When a neutral N vacancy in Ti3TlN [Pm-3m] (35-atom cell, from the pure elements) is calculated with SevenNet-l3i5 (machine-learned potential), the formation enthalpy is 3.46 eV.
We ran DFT (PBEsol) on a neutral gallium-site vacancy (V_Ga) in InGaPAs [R3m] (28-atom cell, from the pure elements) and found that its formation enthalpy is 2.32 eV.
When a neutral gallium-on-arsenic antisite (Ga_As) in Sc₂Ta₂GaAs [F222] (36-atom cell, from the pure elements) is calculated with DFT (PBE), the formation enthalpy is 1.49 eV.
We ran DFT (PBE) on neutral interstitial carbon (Cᵢ) in tantalum carbide (TaC) [P6₃mc] (32-atom cell, Ta-rich) (remark: doubtful: it includes the strain energy of another functional's geometry) and found that its formation enthalpy is 2.30 eV.
When a neutral niobium-site vacancy (V_Nb) (5-fold site) in Nb₂S₃Te [Pmn2₁] (24-atom cell, from the pure elements) is calculated with vdW-DF-cx (remark: doubtful: it includes the strain energy of another functional's geometry), the formation enthalpy is 4.35 eV.
When a neutral arsenic-on-gallium antisite (As_Ga) in CuPt-type InGaAs₂ (28-atom cell, from the pure elements) is calculated with PET-OMAD-S (machine-learned potential), the formation enthalpy is 1.69 eV.
As measured, Sn (I41/amd) has a vacancy formation energy of 0.51 eV (single-vacancy assignment uncertain). When a neutral single vacancy (V_Sn) in α-tin (32-atom cell, from the pure elements) is calculated with DFT (PBE) (remark: doubtful: it includes the strain energy of another functional's geometry), the formation enthalpy is 1.46 eV.
When a neutral tellurium-site vacancy (V_Te) (site 4 of 6) in Bi₂SbTe₃ [P3m1] (36-atom cell, from the pure elements) is calculated with PBE+D3(BJ) (remark: doubtful), the formation enthalpy is 1.86 eV.
We ran r2SCAN meta-GGA on a neutral Si vacancy in ZrSiO4 [Imm2] (36-atom cell, from the pure elements) (remark: doubtful: it includes the strain energy of another functional's geometry) and found that its formation enthalpy is 14.40 eV.
When a neutral Zn vacancy in NaZnAs [P4/nmm] (24-atom cell, from the pure elements) is calculated with r2SCAN meta-GGA (remark: doubtful), the formation enthalpy is 1.40 eV.
We ran PET-MAD-S 1.6 (machine-learned potential) on a neutral niobium-site vacancy (V_Nb) in Ti₂NbN₃ [Immm] (30-atom cell, from the pure elements) and found that its formation enthalpy is 1.15 eV.
We ran SevenNet-0+D3(BJ) (machine-learned potential) on a neutral S vacancy in rock-salt BaS [Fm-3m] (32-atom cell, S-rich) and found that its formation enthalpy is 3.63 eV.